At the hybrid DFT (HSE06) level, intermetallic Nb$_2$Ir$_9$Rh in P4/mmm shows a density of states within about 0.4 eV of the Fermi level of 0.561 states/eV per atom.
According to TASK, I$_{S}$ in 1T-TaS$_2$ (25% I substitution) has a density of states within about 0.4 eV of the Fermi level of 0.481 states/eV per atom.
According to hybrid DFT (HSE06), As$_{Si}$ (13-fold site) in zirconium silicide Zr$_5$Si$_4$ in P6$_3$/mcm (site fraction 1/16) has a density of states within about 0.4 eV of the Fermi level of 0.350 states/eV per atom.
At the hybrid DFT (HSE06) level, Sn substituting for Sb in Al6As5Sb in R3 (1 in 4) shows a calculated widest gap near the Fermi level of 1.778 eV and a calculated gap between filled and empty levels of 0.000 eV.
At the MS-B86bl level, a (100) slab of neptunium palladium silicide NpPd$_2$Si$_2$ in I4/mmm (t$_{film}$ = 4.0 Å) (remark: not the ground state) shows a work function of 4.0 eV.
At the hybrid DFT (HSE06) level, an intermetallic Sr$_3$PdCu(010) slab in P2$_1$/m (t$_{film}$ = 8.3 Å) shows a work function of 2.6 eV.
According to HISS, Ru2NiAg in Cmmm has a density of states within about 0.4 eV of the Fermi level of 0.708 states/eV per atom.
According to DFT (r2SCAN), an intermetallic IrAg$_2$CuAl$_4$(11$\bar{2}$0) slab in P3m1 (t$_{film}$ = 6.3 Å) (remark: doubtful: the cells may differ in a second way, such as a distortion that only some of them made, so their differences needn't come from the stated change) has a work function of 4.6 eV.
According to PBEsol+D3(BJ), Al3InN4 in Pm-3m (remark: doubtful: it includes the strain energy of another functional's geometry) has a formation energy of -0.8 eV/atom.
At the hybrid DFT (HSE06) level, Co$_{Si}$ in chalcopyrite ZnSiAs$_2$ (site fraction 1/10) shows a calculated gap between filled and empty levels of 0.000 eV, a net spin moment of the cell of 1 μB and a largest spin moment on one atom of 1.993 μB.
At the hybrid DFT (HSE06) level, intermetallic Sc$_4$Ru$_2$ZnGa in R$\bar{3}$m shows a density of states within about 0.4 eV of the Fermi level of 0.418 states/eV per atom.
According to PET-MAD-S 1.6 (machine-learned potential), Zn5S2SeTe2 in Cm has a formation energy of -0.8 eV/atom.
At the PET-OMAD-S (machine-learned potential) level, Zn$_{Si}$ in iridium silicide Ir$_2$Si in Pnma (site fraction 1/8) shows a substitution energy of 1.5 eV.
According to hybrid DFT (HSE06), the (010) surface of TiV2Mn in Immm (12.4 Å film) has a density of states within about 0.2 eV of the Fermi level of 0.679 states/eV per atom.
According to hybrid DFT (HSE06), a slab model of the (110) surface of cadmium tin antimonide CdSnSb$_2$ (thickness ≈ 14 Å, As substituted for the outermost Sb) has an ionization potential of 4.9 eV.
At the r2SCAN+SOC level, Na$_{Si}$ (next to 4 Hf and 4 Si) in hafnium silicide HfSi$_2$ in C2/c (site fraction 1/20) shows a density of states within about 0.4 eV of the Fermi level of 0.226 states/eV per atom.
At the DFT-PBEsol level, intermetallic Ba$_2$MgAu$_6$Al in R$\bar{3}$m shows a bulk modulus of 63 GPa.
At the SOGGA level, Ga$_{Ni}$ in intermetallic FeCo$_2$Ni in R3m (11.1% Ga substitution) shows a density of states within about 0.4 eV of the Fermi level of 1.135 states/eV per atom, a spin polarisation near the Fermi level of -43.66 %, a net spin moment of the cell of 54.16 μB and a largest spin moment on one atom of 2.281 μB.
At the DFT (r2SCAN) level, ordered NbAs$_{0.125}$P$_{0.875}$ in Cmm2 shows a lattice constant a of 6.696 Å, a lattice constant b of 6.717 Å and a lattice constant c of 11.47 Å.
According to hybrid DFT (HSE06), neutral Pd$_{Cu}$ in intermetallic Hf$_4$PdCu in Cmmm (vs. pure elements, 36 atoms/cell) (remark: doubtful: it includes the strain energy of another functional's geometry) has a formation energy of -1.3 eV.
At the SevenNet-l3i5 (machine-learned potential) level, neutral Mg$_{Zn}$ in ordered Mg$_{0.75}$Zn$_{0.25}$O in Imm2 (vs. pure elements, 32 atoms/cell) shows a formation energy of -2.5 eV.
At the HISS level, a (11$\bar{2}$0) slab of sodium gallium silicide NaGaSi in P6$_3$/mmc (t$_{film}$ = 4.1 Å) shows a calculated smallest direct gap of 1.175 eV.
According to rev-vdW-DF2, Ge$_4$Te$_3$SSe$_4$ in P1 has a density of 4.802 g/cm³, a mean distance to the nearest neighbour of 2.431 Å, a lattice constant a of 6.775 Å, a lattice constant b of 7.517 Å, a lattice constant c of 7.927 Å and a mean distance from S to its 2 nearest neighbours of 2.268 Å.
According to r2SCAN+rVV10, a neutral Se vacancy in W3MoS6Se2 in P-6m2 (36-atom cell, from the pure elements) has a formation energy of 2.8 eV.